With r2SCAN+rVV10, we obtain for a free-standing (101) film of 6 cation layers cut from polar orthorhombic (Pca21) ZrO2 (polar axis c, with 3 H2O taken up on each face and 1 × (H⁺ taken off on the positive face and H⁺ added on the negative face) per 37 Å² cell) (remark: not checked against measurements) a mean bond length of O bound to 3 cations (at the polarization's positive face) of 2.10 Å, a mean Bader charge of O bound to 3 cations (at the polarization's positive face) of -1.33 e, a mean bond length of OH bound to 1 cation (at the polarization's positive face) of 2.01 Å, a mean Bader charge of OH bound to 1 cation (at the polarization's positive face) of -0.67 e, a mean bond length of OH bound to 2 cations (at the polarization's positive face) of 2.21 Å and a mean Bader charge of OH bound to 2 cations (at the polarization's positive face) of -0.70 e.
With r2SCAN+rVV10, we obtain for a free-standing (110) slab of tetragonal (P42/nmc) HfO₂ with 6 cation layers (each surface loses 1 O per 26 Å² cell and gains 2 Cl per O lost, hkl referred to a 3.6 × 3.6 × 5.2 Å cell) (remark: not checked against measurements; the film left that phase as it relaxed, and what it became depends on the search) a mean bond length of O bound to 3 cations (at the surface) of 2.08 Å, a mean Bader charge of O bound to 3 cations (at the surface) of -1.30 e, a mean bond length of O bound to 4 cations (at the surface) of 2.23 Å and a mean Bader charge of O bound to 4 cations (at the surface) of -1.37 e.
With r2SCAN+rVV10, we obtain for an isolated Al₂O₃(2̄01) slab of 6 cation layers built from the θ phase (C2/m) (indexed with a = 11.8 Å, b = 2.9 Å, c = 5.6 Å, no adsorbates) (remark: not checked against measurements) a mean bond length of O bound to 3 cations (at the surface) of 1.80 Å and a mean Bader charge of O bound to 3 cations (at the surface) of -1.65 e.
With r2SCAN+rVV10, we obtain for a free-standing (110) slab of polar orthorhombic (Pca21) Hf₀.₅Zr₀.₅O₂ with 8 cation layers (P ∥ c, alt. Hf/Zr planes, O swapped for 2 F on both sides, 2× per side per 37 Å²) (remark: not checked against measurements) a mean bond length of O bound to 3 cations (at the surface) of 2.08 Å and a mean Bader charge of O bound to 3 cations (at the surface) of -1.31 e.